initially clean monoclinic HfO2(-111) with 1.5 HBr per nm² adsorbed, reaction HBr(g) → HBr(surface, split or whole), 1.31 nm² cell by rev-vdW-DF2//r2SCAN+rVV10 (remark: not checked against measurements) → ΔEr averaged over coverage from 0 to this value -1.96 eV, coverage-averaged reaction energy, 0.8 nm⁻² → this coverage -1.94 eV
initially bare a-InGaZnO4 after replacement of 3.4 O/nm² with Br (2 Br per O replaced), 1.16 nm² cell by rev-vdW-DF2//r2SCAN+rVV10 (remark: a rebuilt layer, which a real surface needn't reach; one patch of a glass that a learned potential made) → vacuum level offset between the modified and unmodified surfaces (modified minus unmodified), referenced to the bulk-like region of the slab 0.13 eV
bare W(110) slab, reaction Hf(NMe2)4 → Hf(NMe2)3* + NMe2* (Hf(NMe2)4 = tetrakis(dimethylamido)hafnium) at a full inhibitor layer of ethanol (bound by EtOH → C2H5O* + ½ H2; 6.7 per nm²), 1.48 nm² cell by r2SCAN+rVV10 (remark: the inhibitors move aside, over an unknown barrier) → QTAIM charge of the reacting W atom at the transition state 0.43 e, QTAIM charge of the reacting Hf atom at the transition state 2.35 e, QTAIM charge of the reacting N atom at the transition state -1.12 e
isolated O adatom on an unsupported TiS3 monolayer by hybrid DFT (HSE06) (remark: the same atoms are lower as another defect; such values missed their lab check) → (0/1+) CTL above the VBM 0.34 eV, (0/1+) CTL below the CBM 0.75 eV, CTL (+1/0) w.r.t. vacuum -5.42 eV
bare GaN(10-10), Hf atom (in C6H18HfN3; bonded to 3 N, and to 2 N of the surface) of the adsorbed product of the step Hf(NMe2)4 → Hf(NMe2)3* + NMe2*, coverage 1.01 per nm² by r2SCAN on r2SCAN+rVV10 geometries (remark: the product may have lower forms) → Bader atomic charge q(Hf) in the electronic ground state 2.35 e, final-state partial charge on Hf from Bader analysis, including the charge of the core hole 2.29 e, ΔN_Bader of the adsorbate (core-hole state minus ground state, overestimates charge transfer) 0.52
(Al, Nb) co-doped monoclinic HfO2 (P21/c) with 6.25% Al and 6.25% Nb on the cation sites, clamped to the polar phase's (001) plane at -2% biaxial strain, in its own lowest orientation, one quasi-random Hf28Al2Nb2O64 cell by DFT (r2SCAN) (remark: not checked against measurements) → average clamped static dielectric constant 18.1, static ε^S33 in the film frame, long axis along the normal and twofold axis in the plane 15.5, mean electronic dielectric constant 4.64, lowest principal static κ at fixed strain 15.0, intermediate principal value of the clamped static dielectric tensor 19.5, highest principal static k value at fixed strain 19.8
a regular Si-O bond near the interface of nitrided SiO2 on 4H-SiC(11-20), 0.7 Å into the amorphous SiO2 from interface 1, total charge 0, reaction: Si-O + H2O → Si-OH + H-O by HISS (remark: one path at one site in one model; may include a change elsewhere in the stack; not checked against measurements) → activation barrier in the forward direction 1.48 eV, reverse energy barrier 0.33 eV, EFS − EIS 1.14 eV
NiCp2 adsorbed on bare Si(100), with buckled dimers (p(2×2)), coverage 0.85 per nm², intact by rev-vdW-DF2//r2SCAN+rVV10 (remark: the same calculation in r2SCAN+rVV10 missed its lab check; partly dissociated, with a bond stretched by over 18%) → binding energy to the surface (negative if bound) -2.66 eV